Simulation summary

We ran SevenNet-l3i5+D3(BJ) (machine-learned potential) on ordered Ba₀.₂₅Sr₀.₇₅FCl in I4mm and found that its heat of formation is -3.42 eV per atom.
When a neutral missing As atom (v_As) in a sheet of boron monoarsenide (32 atoms/cell) is calculated with PBE0@PBE, the ionization potential is 5.84 eV.
We ran LDA on elemental tin(0001) surface in P6₃/mmc (H-terminated 3.8 Å slab) and found that its computed energy band gap is 0.75 eV. Experimentally, bulk Sn (α) has a band gap of 0.0 eV (300 K, direct).
When an atomically thin sheet of 2H-WSSe in P6₃mc (2L) is calculated with LDA (remark: doubtful), the ionization potential is 5.91 eV.
We ran PBE on scheelite-type hafnium germanate(001) surface (5.3 Å thick film) and found that its avg. NN distance rNN is 1.849 angstrom, its film thickness t from the outermost nuclear positions is 4.403 angstrom and its shortest interatomic distance is 1.801 angstrom.
We ran PBEsol on chalcopyrite MgSiP2 in I-42d and found that its bulk modulus B is 75 GPa.
When the (11-20) surface of SnSi2 in P-3m1 (8.3 Å film, hydrogen-capped) is calculated with LDA, the EA is 3.69 eV.
We ran LDA on a neutral C-on-N antisite (site 2 of 2) in Zr4CN3 in C2/m (32-atom cell, from the pure elements) (remark: doubtful: it includes the strain energy of another functional's geometry) and found that its E_form is 2.97 eV.
When ordered ZnS₀.₅Se₀.₅(112̄0) surface in P3m1 (7.8 Å thick film) is calculated with HSE06@PBE, the computed energy band gap is 3.50 eV.
We ran PBEsol on MgZnO2 in P3m1 and found that its cell parameter a is 3.261 angstrom and its unit-cell edge length c is 10.28 angstrom.
When B2NAs in Cm is calculated with PBEsol (remark: doubtful: it includes the strain energy of another functional's geometry), the heat of formation is -0.11 eV per atom.
When an atomically thin sheet of ordered SbSBr₀.₅I₀.₅ in Pmn2₁ (2L) is calculated with PBE0@PBE (remark: doubtful: the step to a band edge, which was taken from another method's bands, may not hold here), the computed energy band gap is 3.03 eV.